{"compound": "one aluminum atom on an unsupported InSe monolayer with one selenium vacancy on the upper side", "system": "at the preferred binding site", "method": "r2SCAN+rVV10", "remark": "a lower state that displaces an atom of the sheet isn't counted", "total spin magnetic moment [Bohr magnetons]": 1}
{"compound": "(101) surface of α-cristobalite SiO2 with 4.9 Q³ silanols per nm²", "system": "reaction O-InMe2* + H → O-InMe(CH2)* + H2 (hydrogen abstraction by a radical; following O-H* + InMe3 → O-InMe2* + CH4; the grafted In is bonded to one O and one OH of the surface), in-plane supercell area of 1.63 nm²", "method": "rev-vdW-DF2//r2SCAN+rVV10", "remark": "not checked against measurements; no other adsorption site was searched", "ΔE_ads of the pre-reaction complex (negative when bound) [eV]": -0.01}
{"compound": "β-phase Si3N4(0001) covered by 6.0 OH and 6.0 NH per nm²", "system": "(cyclopentadienyl)tris(dimethylamido)hafnium adsorbed, A = 1.50 nm² per cell", "method": "HSE06-D3(BJ)//r2SCAN+rVV10", "remark": "not checked against measurements; the slab has a lower form", "molecular adsorption energy (negative if bound) [eV]": -0.79}
{"compound": "Ru", "space_group": "P63/mmc", "system": "free-standing 0.49 nm diameter [0001] nanowire, 6 atoms per repeat", "method": "PBEsol on rescaled r2SCAN geometries", "remark": "this method missed its lab check on elements' work functions", "work function [eV]": 4.58}
{"compound": "hydroxylated m-ZrO2(-111) with 4.5 × 10¹⁴ bridging OH/cm²", "system": "reaction Mo(MeCp)(CO)2(NO) → Mo(MeCp)(CO)(NO)* + CO (Mo(MeCp)(CO)2(NO) = dicarbonyl(methylcyclopentadienyl)(nitrosyl)molybdenum), 1.33 nm² surface unit cell, gas-phase pressure of 10 Pa", "method": "transition-state theory on ωB97M-V//r2SCAN+rVV10", "remark": "r2SCAN+rVV10 missed its lab check on sticking probabilities; a lower path may exist", "common logarithm of the net per-site reaction rate in s⁻¹ at 150 °C, competition from other reactions ignored": 1.3, "common logarithm of the net per-site reaction rate in s⁻¹ at 250 °C, competition from other reactions ignored": 0.7, "common logarithm of the net per-site reaction rate in s⁻¹ at 350 °C, competition from other reactions ignored": 0.3, "common logarithm of the net per-site reaction rate in s⁻¹ at 450 °C, competition from other reactions ignored": 0.0}
{"compound": "otherwise H-terminated Si(110)", "system": "reaction PH3(g) → PH2* + H* (dissociative adsorption) at two bonded surface atoms (bare Si and bare Si), A = 1.25 nm² per surface cell", "method": "HSE06-D3(BJ)//r2SCAN+rVV10 with a CCSD(T) cluster correction", "remark": "r2SCAN+rVV10 missed its lab check on barriers", "activation energy from the adsorbed state [eV]": 0.79, "transition-state energy relative to the separated reactants [eV]": -0.27, "activation energy for the back reaction [eV]": 2.18}
{"compound": "gas-phase dissociation HfCl(NMe2)2⁻ → Hf(NMe2)2⁻ + Cl", "method": "ωB97M-V//ωB97X-D3(BJ)", "remark": "not checked against measurements", "D(0 K) [eV]": 5.69}
{"compound": "rutile TiO2 with 2 Lu for Ti and 1 O vacancy in 12 formula units", "system": "lowest arrangement found, stress-free, space group Pm", "method": "r2SCAN+rVV10", "remark": "not checked against measurements; the rutile cell can't hold a distortion that may lower it", "mean Lu–X distance (X = bonded atom) [Å]": 2.169, "shortest nearest-neighbour bond length at Lu sites [Å]": 2.133, "ECoN(Lu)": 6, "greatest distance of any Lu atom from its ideal site [Å]": 0.14, "mean Ti–X distance (X = bonded atom) [Å]": 1.922, "shortest nearest-neighbour bond length at Ti sites [Å]": 1.744}